Q: What does G0W0@ωB97X-D3(BJ)//ωB97X-D3(BJ) give for gaseous GeH2(OMe2) (name: (dimethyl ether)dihydridogermanium) (remark: not checked against measurements)?
A: The binding energy of occupied level 11, counted from the highest, with levels of like energy grouped is 22.4 eV, the binding energy of occupied level 12, counted from the highest, with levels of like energy grouped is 24.5 eV and the binding energy of occupied level 13, counted from the highest, with levels of like energy grouped is 33.2 eV.

Q: What does G0W0@ωB97X-D3(BJ)//ωB97X-D3(BJ) give for gaseous Si(OMe)2 (name: dimethoxosilicon) (remark: not checked against measurements)?
A: The binding energy of occupied level 11, counted from the highest, with levels of like energy grouped is 22.7 eV and the binding energy of occupied level 12, counted from the highest, with levels of like energy grouped is 31.2 eV.